Calculated properties

We ran DFT (r2SCAN) on Ge on Si's site near the interface of amorphous SiO2 on amorphous InGaZnO4 (0.2 Å into the amorphous SiO2 from interface 2, at a site bonded to 4 O) (remark: one site in one model; shallow levels aren't counted) and found that its Fermi-level-independent charge state in the band gap of amorphous InGaZnO₄ is 0.00 e.